First-principles data

1. non-crystalline InGaZnO4, O atom (bonded to 4 Zn; 2.85 Å from the defect) at an O vacancy holding one H (charge -1; as H on metal; the missing O was bonded to 1 Ga and 2 Zn; nearest metals Zn at 1.9 Å, Ga at 2.0 Å, Zn at 2.1 Å, Ga at 2.6 Å and Zn at 2.9 Å): r2SCAN (remark: such values missed their lab check; a learned potential made the glass; metals trap two of the electrons, and in HSE06 such forms are almost never as stable as charge +1; includes a lasting rearrangement of the glass) quadrupole coupling C_Q of ¹⁷O -1.84 MHz, field-gradient asymmetry η 0.43
2. amorphous In-Zn oxide (In:Zn = 1:3), O atom (bonded to 1 In and 3 Zn; to 1 In and 4 Zn without the defect; 3.80 Å from the defect) at an O vacancy holding one H (charge -1; as H on metal; the missing O was bonded to 1 In and 3 Zn; nearest metals In at 1.4 Å, Zn at 1.8 Å, Zn at 2.1 Å, Zn at 2.7 Å and Zn at 3.3 Å): r2SCAN (remark: such values missed their lab check; a learned potential made the glass; it may ionize in a larger cell; metals trap two of the electrons, and in HSE06 such forms are almost never as stable as charge +1) quadrupole coupling C_Q of ¹⁷O 2.39 MHz, field-gradient asymmetry η 0.83
3. amorphous In-Ga-Zn oxide (In:Ga:Zn = 1:1:2), O atom (bonded to 2 In and 2 Zn at 1.95 to 2.27 Å), defect-free, quenched sample 4: r²SCAN with semicore states (remark: such values missed their lab check; a learned potential made the glass) quadrupole coupling C_Q of ¹⁷O 2.53 MHz
4. In-Ga-O in the amorphous phase (In:Ga at. ratio 3:1), O atom (bonded to 4 In; 3.08 Å from the defect) at interstitial H (charge +1; as a hydroxyl; nearest metals In at 2.6 Å, In at 2.6 Å, Ga at 2.8 Å, In at 2.8 Å and In at 3.2 Å): LAK on r²SCAN geometries (remark: such values missed their lab check; a learned potential made the glass; includes a lasting rearrangement of the glass) quadrupole coupling C_Q of ¹⁷O -2.19 MHz
5. amorphous multicomponent oxide with In, Ga and Zn cations in a mole ratio of 10:1:1, O atom (bonded to 4 In; 3.38 Å from the defect) at an O vacancy holding one H (charge +1; as H on metal; the missing O was bonded to 4 In; nearest metals In at 2.0 Å, In at 2.3 Å, In at 2.6 Å, In at 2.7 Å and Ga at 3.4 Å): LAK on r²SCAN geometries (remark: such values missed their lab check; a learned potential made the glass) quadrupole coupling C_Q of ¹⁷O 3.15 MHz
6. In-Ga-O in the amorphous phase (In:Ga at. ratio 2:1), O atom (bonded to 3 In and 1 Ga; 3.37 Å from the defect) at an O vacancy (charge 0; the missing O was bonded to 3 In and 1 Ga; nearest metals In at 1.7 Å, In at 2.0 Å, Ga at 2.2 Å, In at 2.7 Å and Ga at 3.3 Å): r2SCAN (remark: such values missed their lab check; a learned potential made the glass; includes a lasting rearrangement of the glass) quadrupole coupling C_Q of ¹⁷O 2.26 MHz, field-gradient asymmetry η 0.33
7. amorphous multicomponent oxide with In, Ga and Zn cations in a mole ratio of 2:2:1, O atom (of a hydroxyl; neighbours Ga at 1.86 Å (which has 4 O), Ga at 1.92 Å (6 O); H at 0.996 Å; 1.0 Å from the defect) at interstitial H (charge +1; as a hydroxyl; nearest metals Ga at 2.3 Å, Ga at 2.4 Å, Ga at 2.6 Å, Zn at 2.7 Å and In at 2.7 Å): r2SCAN (remark: such values missed their lab check; a learned potential made the glass) quadrupole coupling C_Q of ¹⁷O 5.71 MHz, field-gradient asymmetry η 0.65
8. Ga-Zn-O in the amorphous phase (Ga:Zn at. ratio 1:1), O atom (bonded to 1 Ga and 2 Zn at 1.80 to 1.96 Å), pristine, quenched model 2: HSE06 on r²SCAN geometries (remark: such values missed their lab check; a learned potential made the glass; the sign means little, as η is near 1) quadrupole coupling C_Q of ¹⁷O -4.55 MHz
9. amorphous multicomponent oxide with In, Ga and Zn cations in a mole ratio of 5:1:6, O atom (bonded to 2 In, 1 Ga and 1 Zn at 1.90 to 2.46 Å), pristine, quenched model 4: LAK on r²SCAN geometries (remark: such values missed their lab check; a learned potential made the glass) quadrupole coupling C_Q of ¹⁷O -2.46 MHz
10. In-Ga-O in the amorphous phase (In:Ga at. ratio 1:5), O atom (bonded to 3 Ga at 1.80 to 1.94 Å), pristine, quenched model 1: r²SCAN with semicore states (remark: such values missed their lab check; a learned potential made the glass) quadrupole coupling C_Q of ¹⁷O 4.05 MHz
11. In-Ga-O in the amorphous phase (In:Ga at. ratio 1:1), O atom (bonded to 1 In and 2 Ga; 2.74 Å from the defect) (the lower in coupling of 2 such) at an O vacancy (charge 0; the missing O was bonded to 1 In and 2 Ga; nearest metals Ga at 1.5 Å, Ga at 1.6 Å, In at 2.3 Å, In at 3.5 Å and Ga at 3.6 Å): HSE06 on r²SCAN geometries (remark: such values missed their lab check; a learned potential made the glass; includes a lasting rearrangement of the glass) quadrupole coupling C_Q of ¹⁷O 4.37 MHz
12. amorphous multicomponent oxide with In, Ga and Zn cations in a mole ratio of 1:3:6, O atom (bonded to 2 In and 2 Zn; 2.95 Å from the defect) at interstitial H (charge -1; as H on metal; nearest metals Zn at 1.7 Å, Zn at 1.7 Å, Ga at 2.6 Å, Zn at 2.7 Å and Ga at 3.0 Å): LAK on r²SCAN geometries (remark: such values missed their lab check; a learned potential made the glass; usually not the lowest form at this charge) quadrupole coupling C_Q of ¹⁷O 2.43 MHz